First-principles data

r²SCAN + Boltzmann transport with a constant mean free path gives L12 ZrIr3 (Pm-3m) (r2SCAN-relaxed structure) (remark: not checked against measurements) a Δρ_⊥/ρ_0 (orbital, averaged over three axes, Bλ = 100 T·nm) of 0.70 %, a Δρ_⊥/ρ_0 (orbital, averaged over three axes, Bλ = 1000 T·nm) of 26 %, a longitudinal orbital MR (three-axis average, field × mean free path = 100 T nm) of 0.34 % and a longitudinal orbital MR (three-axis average, field × mean free path = 1000 T nm) of 6.7 %.